Relaxed structures from a DFT study of Cu on Os's site at the I2 stacking fault on (0001) in Os (P63/mmc)

They can include metastable forms and reference structures, such as a clean host or a free molecule. Learned potentials proposed many of the starting structures, and made any amorphous part.

A guest at one site (CuOs143), relaxed in r2SCAN:
144
Lattice="8.2144 -4.7426 0 0 9.4852 0 -1.3691 -0.7904 25.9871" pbc="T T T"
Os 6.845 -3.953 2.115
Os 2.737 -1.581 2.112
Os 5.476 -1.582 2.118
Os 1.368 0.79 2.126
Os 4.106 0.79 2.114
Os 6.844 0.79 2.117
Os 0 3.161 2.112
Os 2.737 3.161 2.114
Os 5.475 3.161 2.116
Os 1.368 5.533 2.118
Os 4.106 5.532 2.117
Os -0.001 7.905 2.115
Os 4.106 -2.372 4.277
Os 6.844 -2.372 4.286
Os -0.001 -0.001 4.274
Os 2.738 -0.001 4.275
Os 5.475 -0.001 4.276
Os 1.368 2.372 4.275
Os 4.106 2.371 4.286
Os 6.844 2.37 4.277
Os -0.001 4.742 4.277
Os 2.737 4.742 4.276
Os 5.475 4.742 4.277
Os 1.368 7.113 4.286
Os 6.849 -3.957 6.444
Os 2.74 -1.575 6.443
Os 1.368 0.79 6.441
Os 4.104 0.786 6.445
Os 6.845 0.791 6.443
Os 0.006 3.161 6.443
Os 2.732 3.161 6.445
Os 4.107 5.533 6.443
Os -0.002 7.91 6.444
Os 5.48 -1.583 6.454
Os 5.474 3.16 6.452
Os 1.369 5.537 6.454
Os 4.111 -2.372 8.58
Os 6.859 -2.379 8.596
Os 0.012 0.007 8.581
Os 2.727 0.008 8.583
Os 5.481 -0.001 8.579
Os 1.37 2.357 8.583
Os 4.096 2.365 8.595
Os 6.843 2.37 8.579
Os 0.001 4.746 8.58
Os 2.74 4.747 8.579
Os 5.474 4.741 8.579
Os 1.369 7.13 8.596
Os 5.468 -1.583 10.745
Os 6.842 0.79 10.735
Os 5.477 3.162 10.744
Os 1.363 5.527 10.745
Os 4.105 5.531 10.735
Os 6.799 -3.969 10.752
Os 2.77 -1.609 10.751
Cu 1.367 0.789 10.79
Os 4.144 0.772 10.752
Os -0.008 3.204 10.751
Os 2.741 3.203 10.752
Os -0.038 7.873 10.752
Os 5.499 -3.152 13.003
Os 1.371 -0.82 13.012
Os 4.094 -0.779 12.983
Os 6.851 -0.806 13.003
Os -0.025 1.598 13.012
Os 2.769 1.599 13.011
Os 5.463 1.589 13.003
Os 1.372 3.934 12.983
Os 4.107 3.937 13.003
Os 6.867 3.965 12.986
Os 0.02 6.338 13.003
Os 2.728 6.336 13.003
Os 4.109 -2.372 15.162
Os 6.848 -2.373 15.15
Os 0.003 0.002 15.157
Os 2.734 0.001 15.156
Os 5.477 -0.003 15.163
Os 1.368 2.367 15.156
Os 4.104 2.369 15.151
Os 6.842 2.371 15.162
Os 0 4.745 15.162
Os 2.736 4.744 15.163
Os 5.474 4.74 15.162
Os 1.369 7.117 15.15
Os 5.477 -3.162 17.301
Os 1.369 -0.789 17.302
Os 4.106 -0.79 17.295
Os 6.846 -0.79 17.301
Os 0.001 1.58 17.302
Os 2.736 1.58 17.303
Os 5.476 1.58 17.301
Os 1.369 3.95 17.295
Os 4.106 3.952 17.301
Os 6.847 3.953 17.295
Os 0 6.324 17.301
Os 2.739 6.324 17.301
Os 4.109 -2.371 19.472
Os 6.846 -2.371 19.466
Os 0 0 19.473
Os 2.739 0 19.47
Os 5.477 0 19.472
Os 1.37 2.372 19.47
Os 4.108 2.372 19.466
Os 6.846 2.372 19.47
Os 0.001 4.744 19.472
Os 2.738 4.743 19.472
Os 5.477 4.743 19.47
Os 1.37 7.114 19.466
Os 5.477 -3.162 21.631
Os 1.37 -0.79 21.632
Os 4.108 -0.79 21.627
Os 6.846 -0.79 21.63
Os 0.001 1.581 21.632
Os 2.739 1.581 21.633
Os 5.477 1.581 21.629
Os 1.37 3.953 21.627
Os 4.108 3.953 21.629
Os 6.847 3.953 21.628
Os 0.001 6.324 21.631
Os 2.739 6.324 21.63
Os 4.108 -2.371 23.787
Os 6.846 -2.371 23.783
Os 0 0 23.792
Os 2.739 0 23.786
Os 5.476 0 23.787
Os 1.369 2.372 23.786
Os 4.107 2.371 23.784
Os 6.845 2.371 23.786
Os 0 4.743 23.787
Os 2.738 4.743 23.787
Os 5.476 4.742 23.786
Os 1.37 7.114 23.783
Os 5.476 -3.162 25.949
Os 1.369 -0.791 25.945
Os 4.107 -0.791 25.947
Os 6.845 -0.79 25.949
Os 0 1.581 25.945
Os 5.476 1.581 25.948
Os 1.369 3.952 25.947
Os 4.107 3.952 25.948
Os 6.846 3.952 25.943
Os -0.001 6.324 25.949
Os 2.738 6.323 25.949
Os 2.738 1.581 25.95

A guest at one site (CuOs143), relaxed in r2SCAN:
144
Lattice="8.2144 -4.7426 0 0 9.4852 0 -1.3691 -0.7904 25.9871" pbc="T T T"
Os 6.843 -3.952 2.115
Os 2.736 -1.58 2.126
Os 5.476 -1.581 2.117
Os 1.371 0.791 2.113
Os 4.106 0.791 2.116
Os 6.845 0.791 2.115
Os 0 3.16 2.126
Os 2.738 3.161 2.116
Os 5.477 3.162 2.126
Os 1.368 5.533 2.117
Os 4.107 5.533 2.115
Os -0.001 7.902 2.115
Os 4.104 -2.371 4.284
Os 6.842 -2.372 4.273
Os 0 0 4.281
Os 2.739 0.003 4.273
Os 5.476 0 4.277
Os 1.372 2.37 4.273
Os 4.108 2.372 4.283
Os 6.847 2.368 4.274
Os -0.001 4.74 4.284
Os 2.738 4.742 4.277
Os 5.474 4.746 4.274
Os 1.367 7.111 4.273
Os 6.856 -3.96 6.416
Os 2.729 -1.575 6.448
Os 5.475 -1.578 6.445
Os 1.359 0.785 6.416
Os 4.11 0.79 6.445
Os 6.843 0.788 6.445
Os 0.001 3.151 6.448
Os 2.74 3.164 6.445
Os 5.486 3.167 6.448
Os 1.371 5.53 6.445
Os 4.104 5.532 6.445
Os -0.001 7.918 6.416
Os 4.106 -2.369 8.583
Os 6.851 -2.373 8.584
Cu -0.001 0 8.608
Os 2.733 -0.003 8.584
Os 5.477 0.001 8.584
Os 1.364 2.369 8.584
Os 4.11 2.373 8.582
Os 6.846 2.378 8.585
Os 0.001 4.741 8.583
Os 2.739 4.743 8.584
Os 5.483 4.74 8.585
Os 1.37 7.119 8.584
Os 2.721 -1.579 10.732
Os 5.474 -1.598 10.744
Os 4.092 0.799 10.745
Os 6.856 0.795 10.745
Os -0.007 3.146 10.732
Os 2.738 3.145 10.745
Os 5.48 3.164 10.732
Os 1.353 5.54 10.744
Os 4.116 5.54 10.745
Os 6.809 -3.933 10.79
Os 1.405 0.811 10.792
Os -0.001 7.863 10.79
Os 5.488 -3.171 12.973
Os 1.359 -0.779 12.996
Os 4.125 -0.786 13.005
Os 6.842 -0.774 13.004
Os 0.005 1.567 12.996
Os 2.722 1.572 12.972
Os 5.476 1.569 13.002
Os 1.382 3.966 13.005
Os 4.097 3.958 13.002
Os 6.862 3.962 13.002
Os -0.002 6.338 12.973
Os 2.75 6.312 13.004
Os 4.101 -2.369 15.165
Os 6.842 -2.371 15.164
Os -0.001 0 15.167
Os 2.738 0 15.162
Os 5.476 0 15.155
Os 1.369 2.372 15.162
Os 4.11 2.373 15.167
Os 6.845 2.37 15.162
Os -0.001 4.736 15.165
Os 2.737 4.742 15.155
Os 5.475 4.743 15.162
Os 1.368 7.111 15.164
Os 5.475 -3.161 17.298
Os 1.37 -0.792 17.301
Os 4.107 -0.791 17.306
Os 6.845 -0.791 17.305
Os -0.001 1.582 17.301
Os 2.739 1.581 17.298
Os 5.476 1.581 17.302
Os 1.368 3.952 17.306
Os 4.107 3.951 17.302
Os 6.844 3.951 17.305
Os 0.001 6.322 17.298
Os 2.738 6.324 17.305
Os 4.108 -2.371 19.471
Os 6.847 -2.371 19.474
Os 0 0 19.467
Os 2.738 0.001 19.47
Os 5.477 0 19.463
Os 1.37 2.37 19.47
Os 4.109 2.372 19.474
Os 6.846 2.373 19.47
Os 0 4.743 19.471
Os 2.739 4.743 19.463
Os 5.478 4.742 19.47
Os 1.37 7.115 19.474
Os 5.477 -3.161 21.628
Os 1.369 -0.79 21.631
Os 4.108 -0.79 21.632
Os 6.846 -0.79 21.632
Os 0.001 1.581 21.631
Os 2.739 1.581 21.629
Os 5.477 1.581 21.631
Os 1.37 3.953 21.632
Os 4.108 3.953 21.631
Os 6.846 3.953 21.641
Os 0.001 6.324 21.628
Os 2.739 6.323 21.632
Os 4.107 -2.371 23.788
Os 6.845 -2.371 23.79
Os 0.002 0.001 23.782
Os 2.738 0 23.787
Os 5.476 0 23.785
Os 1.369 2.371 23.787
Os 4.108 2.372 23.791
Os 6.845 2.37 23.784
Os 0 4.742 23.788
Os 2.738 4.742 23.785
Os 5.475 4.743 23.784
Os 1.369 7.113 23.79
Os 5.476 -3.162 25.942
Os 1.368 -0.79 25.943
Os 4.107 -0.79 25.949
Os 6.845 -0.791 25.949
Os 0 1.58 25.943
Os 2.739 1.581 25.947
Os 5.476 1.582 25.943
Os 1.369 3.952 25.949
Os 4.108 3.952 25.943
Os 0 6.324 25.942
Os 2.738 6.324 25.949
Os 6.846 3.952 25.955

A guest at one site (CuOs143), relaxed in r2SCAN:
144
Lattice="8.2144 -4.7426 0 0 9.4852 0 -1.3691 -0.7904 25.9871" pbc="T T T"
Os 6.844 -3.956 2.117
Os 2.74 -1.58 2.117
Os 5.478 -1.583 2.123
Os 1.368 0.79 2.12
Os 4.108 0.787 2.117
Os 6.845 0.79 2.116
Os 0.002 3.163 2.117
Os 2.736 3.164 2.117
Os 5.474 3.16 2.122
Os 1.369 5.536 2.123
Os 4.107 5.533 2.116
Os -0.004 7.905 2.117
Os 4.11 -2.372 4.275
Os 6.852 -2.376 4.283
Os 0.007 0.004 4.253
Os 2.73 0.005 4.253
Os 5.478 -0.002 4.276
Os 1.369 2.362 4.253
Os 4.101 2.367 4.283
Os 6.842 2.37 4.275
Os 0.001 4.745 4.275
Os 2.738 4.745 4.276
Os 5.474 4.74 4.275
Os 1.368 7.122 4.283
Os 6.843 -3.951 6.445
Os 2.741 -1.585 6.446
Os 5.476 -1.58 6.445
Cu 1.371 0.791 6.425
Os 4.111 0.792 6.445
Os 6.846 0.791 6.443
Os -0.002 3.166 6.446
Os 2.741 3.164 6.445
Os 5.478 3.162 6.446
Os 1.369 5.532 6.445
Os 4.108 5.533 6.443
Os 0 7.902 6.445
Os 4.113 -2.374 8.585
Os 6.852 -2.373 8.576
Os 0.018 0.01 8.604
Os 2.72 0.013 8.604
Os 5.482 -0.002 8.585
Os 1.371 2.35 8.604
Os 4.104 2.369 8.576
Os 6.842 2.368 8.586
Os 0.001 4.749 8.585
Os 2.74 4.749 8.585
Os 5.472 4.741 8.586
Os 1.371 7.121 8.576
Os 6.843 -3.975 10.744
Os 2.752 -1.572 10.746
Os 5.464 -1.577 10.739
Os 1.362 0.786 10.747
Os 4.104 0.767 10.742
Os 6.839 0.787 10.746
Os 0.015 3.169 10.746
Os 2.716 3.171 10.742
Os 5.482 3.165 10.742
Os 1.366 5.52 10.739
Os 4.101 5.529 10.746
Os -0.021 7.913 10.744
Os 5.49 -3.156 13
Os 1.374 -0.806 13.004
Os 4.107 -0.787 12.996
Os 6.851 -0.798 12.999
Os -0.011 1.593 13.004
Os 2.757 1.592 13.006
Os 5.471 1.588 12.999
Os 4.111 3.945 12.999
Os 1.372 3.95 12.996
Os 6.849 3.954 12.997
Os 0.011 6.332 13
Os 2.735 6.333 12.999
Os 4.107 -2.373 15.162
Os 6.844 -2.372 15.162
Os -0.001 0 15.161
Os 2.737 -0.001 15.159
Os 5.476 -0.001 15.163
Os 1.368 2.37 15.159
Os 4.107 2.371 15.163
Os 6.844 2.37 15.161
Os -0.002 4.743 15.162
Os 2.737 4.743 15.163
Os 5.474 4.742 15.161
Os 1.368 7.113 15.162
Os 5.476 -3.163 17.303
Os 1.368 -0.79 17.302
Os 4.106 -0.791 17.3
Os 6.845 -0.79 17.302
Os 0 1.58 17.302
Os 2.736 1.58 17.302
Os 5.476 1.58 17.301
Os 1.368 3.952 17.3
Os 4.106 3.952 17.301
Os 6.846 3.952 17.299
Os -0.002 6.324 17.303
Os 2.738 6.323 17.302
Os 4.108 -2.37 19.472
Os 6.846 -2.371 19.47
Os 0 0 19.478
Os 2.739 0 19.471
Os 5.476 0 19.472
Os 1.37 2.372 19.471
Os 4.108 2.372 19.47
Os 6.845 2.372 19.471
Os 0.001 4.743 19.472
Os 2.738 4.743 19.472
Os 5.477 4.742 19.471
Os 1.37 7.115 19.47
Os 5.477 -3.162 21.633
Os 1.37 -0.79 21.63
Os 4.108 -0.791 21.632
Os 6.846 -0.79 21.632
Os 0.001 1.582 21.63
Os 2.739 1.581 21.633
Os 5.477 1.581 21.632
Os 1.369 3.953 21.632
Os 4.108 3.952 21.632
Os 6.846 3.953 21.63
Os 0 6.324 21.633
Os 2.739 6.324 21.632
Os 4.108 -2.372 23.788
Os 6.846 -2.371 23.783
Os 0 0 23.794
Os 2.738 0 23.784
Os 5.476 0 23.788
Os 1.369 2.371 23.784
Os 4.107 2.371 23.787
Os 6.845 2.372 23.784
Os 0 4.743 23.788
Os 2.738 4.743 23.788
Os 5.477 4.742 23.784
Os 1.37 7.114 23.783
Os 1.371 -0.791 25.946
Os 4.107 -0.791 25.949
Os 6.846 -0.79 25.949
Os 0 1.583 25.946
Os 5.476 1.581 25.949
Os 1.369 3.952 25.949
Os 4.108 3.952 25.949
Os 6.843 3.951 25.945
Os 2.738 6.324 25.949
Os 5.478 -3.163 25.953
Os 2.737 1.58 25.954
Os 0 6.325 25.953

A guest at one site (CuOs143), relaxed in r2SCAN:
144
Lattice="8.2144 -4.7426 0 0 9.4852 0 -1.3691 -0.7904 25.9871" pbc="T T T"
Os 6.843 -3.951 2.116
Os 2.737 -1.584 2.116
Os 5.474 -1.58 2.115
Cu 1.369 0.79 2.12
Os 4.108 0.792 2.116
Os 6.844 0.79 2.116
Os -0.003 3.163 2.116
Os 2.74 3.162 2.116
Os 5.477 3.162 2.115
Os 1.368 5.531 2.115
Os 4.106 5.532 2.116
Os 0 7.902 2.116
Os 4.109 -2.372 4.276
Os 6.852 -2.376 4.266
Os 0.007 0.004 4.301
Os 2.73 0.005 4.301
Os 5.478 -0.001 4.276
Os 1.369 2.362 4.301
Os 4.1 2.367 4.267
Os 6.842 2.37 4.276
Os 0 4.744 4.276
Os 2.738 4.744 4.276
Os 5.474 4.741 4.276
Os 1.369 7.122 4.266
Os 6.845 -3.954 6.445
Os 2.74 -1.58 6.446
Os 5.48 -1.583 6.436
Os 1.369 0.79 6.439
Os 4.108 0.788 6.445
Os 6.846 0.791 6.444
Os 0.002 3.163 6.446
Os 2.737 3.163 6.445
Os 5.474 3.16 6.438
Os 1.369 5.537 6.436
Os 4.108 5.533 6.444
Os -0.002 7.905 6.445
Os 4.109 -2.371 8.583
Os 6.846 -2.371 8.578
Os -0.001 -0.001 8.586
Os 2.741 0 8.586
Os 5.477 0.001 8.583
Os 1.37 2.374 8.586
Os 4.108 2.372 8.578
Os 6.847 2.372 8.583
Os 0.001 4.744 8.583
Os 2.739 4.743 8.583
Os 5.478 4.743 8.583
Os 1.37 7.114 8.578
Os 5.471 -1.581 10.743
Os 1.364 0.787 10.738
Os 4.106 0.785 10.75
Os 6.84 0.787 10.743
Os 2.732 3.163 10.75
Os 5.474 3.16 10.745
Os 1.367 5.529 10.743
Os 4.102 5.53 10.743
Os 6.843 -3.959 10.75
Os 2.738 -1.581 10.751
Os 0 3.162 10.751
Os -0.007 7.906 10.75
Os 5.483 -3.161 13.001
Os 1.376 -0.794 13
Os 4.108 -0.788 12.997
Os 6.852 -0.792 13
Os 0 1.589 13
Os 2.744 1.584 13.003
Os 5.477 1.585 12.999
Os 1.371 3.952 12.997
Os 4.112 3.951 12.999
Os 6.846 3.953 12.996
Os 0.004 6.329 13.001
Os 2.74 6.33 13
Os 4.107 -2.372 15.162
Os 6.845 -2.372 15.161
Os -0.001 -0.001 15.167
Os 2.737 0 15.161
Os 5.475 -0.001 15.162
Os 1.369 2.371 15.161
Os 4.106 2.371 15.162
Os 6.844 2.371 15.161
Os -0.001 4.743 15.162
Os 2.737 4.742 15.162
Os 5.475 4.742 15.161
Os 1.368 7.114 15.161
Os 5.475 -3.162 17.305
Os 1.369 -0.79 17.3
Os 4.107 -0.791 17.302
Os 6.845 -0.79 17.303
Os 0 1.581 17.3
Os 2.737 1.58 17.304
Os 5.476 1.58 17.302
Os 1.369 3.952 17.302
Os 4.106 3.953 17.302
Os 6.845 3.952 17.3
Os -0.001 6.323 17.305
Os 2.738 6.323 17.303
Os 4.108 -2.371 19.472
Os 6.846 -2.371 19.467
Os 0 0 19.481
Os 2.739 0 19.467
Os 5.477 0 19.473
Os 1.369 2.372 19.467
Os 4.108 2.372 19.471
Os 6.846 2.372 19.468
Os 0.001 4.744 19.472
Os 2.739 4.743 19.473
Os 5.477 4.742 19.468
Os 1.37 7.115 19.467
Os 5.478 -3.162 21.64
Os 1.371 -0.791 21.629
Os 4.108 -0.79 21.632
Os 6.846 -0.79 21.632
Os 0.001 1.583 21.629
Os 2.738 1.581 21.64
Os 5.477 1.581 21.632
Os 1.37 3.952 21.632
Os 4.108 3.953 21.632
Os 6.845 3.952 21.629
Os 0.001 6.325 21.64
Os 2.738 6.324 21.632
Os 4.11 -2.372 23.794
Os 6.848 -2.369 23.785
Os 0 0 23.791
Os 2.739 -0.003 23.785
Os 5.476 0 23.788
Os 1.367 2.374 23.785
Os 4.105 2.37 23.793
Os 6.842 2.372 23.786
Os 0 4.745 23.794
Os 2.738 4.743 23.788
Os 5.476 4.739 23.786
Os 1.372 7.115 23.785
Os -1.36 -0.785 25.923
Os 1.36 -0.784 25.922
Os 4.11 -0.792 25.948
Os 6.846 -0.788 25.947
Os 0.001 1.57 25.922
Os 5.474 1.58 25.947
Os 1.369 3.955 25.948
Os 4.105 3.95 25.947
Os 2.741 6.323 25.947
Os 5.483 -3.166 25.955
Os 2.731 1.577 25.955
Os 0 6.332 25.955

A guest at one site (CuOs143), relaxed in r2SCAN:
144
Lattice="8.2144 -4.7426 0 0 9.4852 0 -1.3691 -0.7904 25.9871" pbc="T T T"
Os 6.854 -3.959 2.138
Os 2.73 -1.577 2.107
Os 5.472 -1.581 2.116
Os 1.359 0.784 2.138
Os 4.109 0.793 2.116
Os 6.845 0.786 2.116
Os 0 3.153 2.107
Os 2.741 3.162 2.116
Os 5.483 3.165 2.107
Os 1.367 5.529 2.116
Os 4.104 5.535 2.116
Os -0.002 7.915 2.138
Os 4.104 -2.37 4.268
Os 6.842 -2.373 4.277
Os 0 0 4.27
Os 2.738 0.004 4.276
Os 5.476 0 4.274
Os 1.372 2.37 4.276
Os 4.109 2.372 4.27
Os 6.848 2.368 4.276
Os -0.001 4.739 4.268
Os 2.738 4.742 4.274
Os 5.475 4.746 4.276
Os 1.366 7.112 4.277
Os 6.844 -3.952 6.445
Os 2.738 -1.58 6.437
Os 5.477 -1.58 6.443
Os 1.371 0.791 6.446
Os 4.108 0.79 6.443
Os 6.846 0.791 6.444
Os 0.001 3.162 6.437
Os 2.738 3.163 6.443
Os 5.478 3.163 6.437
Os 1.37 5.533 6.443
Os 4.108 5.533 6.444
Os 0 7.903 6.445
Os 4.107 -2.37 8.584
Os 6.846 -2.372 8.588
Os 0.001 0.001 8.577
Os 2.739 0.001 8.587
Os 5.477 0 8.583
Os 1.37 2.371 8.587
Os 4.109 2.372 8.584
Os 6.847 2.372 8.588
Os 0.001 4.742 8.584
Os 2.739 4.743 8.583
Os 5.478 4.743 8.588
Os 1.369 7.114 8.588
Os 6.839 -3.951 10.747
Os 2.733 -1.584 10.743
Os 5.474 -1.584 10.744
Os 4.103 0.789 10.744
Os 6.843 0.79 10.746
Os -0.005 3.158 10.743
Os 2.735 3.158 10.744
Os 5.469 3.158 10.742
Os 1.365 5.532 10.744
Os 4.105 5.531 10.746
Os -0.002 7.899 10.747
Os 1.367 0.789 10.751
Os 5.478 -3.162 12.999
Os 1.372 -0.785 13
Os 4.113 -0.787 13.002
Os 6.848 -0.785 13.002
Os 0.006 1.58 13
Os 2.739 1.581 12.999
Os 5.482 1.58 13.001
Os 1.375 3.955 13.002
Os 4.109 3.957 13.001
Os 6.851 3.955 13.01
Os 0.001 6.325 12.999
Os 2.744 6.323 13.002
Os 4.106 -2.371 15.163
Os 6.844 -2.371 15.163
Os -0.001 -0.001 15.16
Os 2.738 -0.001 15.163
Os 5.475 -0.001 15.162
Os 1.368 2.371 15.163
Os 4.107 2.371 15.165
Os 6.845 2.37 15.16
Os -0.001 4.741 15.163
Os 2.737 4.742 15.162
Os 5.475 4.742 15.16
Os 1.368 7.113 15.163
Os 5.476 -3.162 17.299
Os 1.368 -0.79 17.299
Os 4.107 -0.791 17.304
Os 6.845 -0.792 17.304
Os 0 1.58 17.299
Os 2.739 1.581 17.302
Os 5.476 1.581 17.299
Os 1.368 3.952 17.304
Os 4.107 3.952 17.299
Os 6.845 3.952 17.31
Os 0 6.323 17.299
Os 2.737 6.324 17.304
Os 4.108 -2.371 19.473
Os 6.846 -2.372 19.479
Os 0.003 0.002 19.468
Os 2.738 0.001 19.473
Os 5.477 0.001 19.472
Os 1.37 2.371 19.473
Os 4.109 2.373 19.48
Os 6.846 2.369 19.468
Os 0 4.743 19.473
Os 2.74 4.743 19.472
Os 5.475 4.744 19.468
Os 1.369 7.115 19.479
Os 5.475 -3.163 21.631
Os 1.37 -0.787 21.631
Os 4.108 -0.79 21.631
Os 6.846 -0.793 21.639
Os 0.003 1.58 21.631
Os 2.741 1.583 21.638
Os 5.48 1.58 21.632
Os 1.37 3.953 21.631
Os 4.108 3.956 21.632
Os 6.847 3.953 21.634
Os -0.001 6.323 21.631
Os 2.736 6.325 21.639
Os 4.104 -2.369 23.786
Os 6.845 -2.38 23.795
Os -0.009 -0.005 23.764
Os 2.742 0.002 23.785
Os 5.476 -0.004 23.786
Os 1.372 2.374 23.785
Os 4.114 2.375 23.794
Os 6.844 2.383 23.764
Os 0 4.739 23.786
Os 2.735 4.744 23.786
Os 5.486 4.736 23.764
Os 1.361 7.118 23.795
Os 5.475 -3.157 25.947
Os 1.373 -0.792 25.947
Os 4.107 -0.79 25.948
Os 6.845 -0.79 25.947
Os 0.001 1.585 25.947
Os 2.738 1.581 25.947
Os 5.473 1.578 25.947
Os 1.369 3.952 25.948
Os 4.103 3.95 25.947
Cu 6.844 3.952 25.945
Os 0.003 6.32 25.947
Os 2.738 6.323 25.947
